* Sc$_{6}$Sn$_{2}$O, (0001)-oriented film, about 10 Å thick (on the ordered crystal's own axes), with Al for the outermost Sc: optB88-vdW density of states within about 0.2 eV of the Fermi level 0.764 states/eV per atom
* MoAlB4 [Immm], C substituting for B, 1 in 16: HSE06 hybrid DFT substitution energy 1.73 eV
* Mg$_{2}$GeSi$_{2}$O$_{8}$ [C2/m, No. 12]: HSE06 hybrid DFT lattice constant a 12.23 Å, lattice constant b 2.939 Å, lattice constant c 9.356 Å
* ordered Ga$_{0.5}$Al$_{0.5}$P$_{0.875}$As$_{0.125}$ [R3m, No. 160], substitutional Si impurity at the Al site (SiAl) (site 4 of 4), 1 in 12: HSE06 hybrid DFT theoretical widest gap near the Fermi level 1.330 eV, theoretical gap between filled and empty levels 0.000 eV
* MgLaCu$_{2}$Si$_{2}$ [C2/m, No. 12], neutral Mg vacancy (VMg), 24-atom cell, from the pure elements: DFT (PBEsol) (remark: doubtful: it relaxed to a cell whose proportions differ from the given one's by over 8%) formation energy 1.96 eV
* V6MnIn [Pm-3], Ti substituting for Mn, 1 in 4: SOGGA11 density of states within about 0.4 eV of the Fermi level 1.136 states/eV per atom
* MoPt$_{2}$Si$_{2}$Ge [Pmc2$_{1}$, No. 26], (010) slab, 9.3 Å film: r2SCAN meta-GGA density of states within about 0.2 eV of the Fermi level 0.479 states/eV per atom
* Fe$_{4}$PdNi$_{7}$ [P-1, No. 2]: PET-OMat-S (machine-learned potential) bulk modulus 169 GPa
* CsAgS3 [C2/c]: r2SCAN meta-GGA shortest distance between two atoms 2.097 Å
* CaCuBi [Pnma, No. 62], (010) slab, 11.5 Å film: HISS theoretical band gap 0.38 eV
* RuIr$_{3}$ [R-3m, No. 166], (11-20) slab, 5.4 Å film: r2SCAN meta-GGA density of states within about 0.2 eV of the Fermi level 1.293 states/eV per atom
* YbAuSb [P6$_{3}$mc, No. 186], (10-10) slab, 12.1 Å film: HSE06 hybrid DFT (remark: doubtful: it includes the strain energy of another functional's geometry) surface energy 0.89 J/m²
* BaLaAu$_{2}$Sn$_{2}$ [P-3m1, No. 164], (11-20) slab, 4.8 Å film: DFT (PBEsol) surface energy 0.88 J/m²
* SrRuGe$_{3}$ [I4mm, No. 107], (100) slab, 8.9 Å film: r2SCAN meta-GGA theoretical band gap 0.00 eV
* MoOCl$_{3}$ [C2, No. 5], substitutional P impurity at the O site (PO), 1 in 6: r2SCAN meta-GGA (remark: doubtful: the result may have an error that comes from the set-up or the analysis) largest spin moment on one atom 0.478 μB
* Sc3AsTe [P21/m], (100) surface, 19.2 Å film: HSE06 hybrid DFT (remark: doubtful: it includes the strain energy of another functional's geometry) surface energy 0.97 J/m²